Computed values

Sc2PdAl(103) (space group #123) was studied in r2SCAN, where its work function Φ equals 3.6 eV.
Within r2SCAN, the (100) surface of TiMnSi2 (space group Pbam) is found to have a work function Φ of 4.0 eV.
Within r²SCAN+rVV10, Y5Rh2Bi (space group #140) is found to have a net magnetic moment μ of 0.0 μ_B/atom.
Within r2SCAN, CdAl4As4Se (space group #160) is found to have an optical dielectric constant calculated with r2SCAN of 7.94.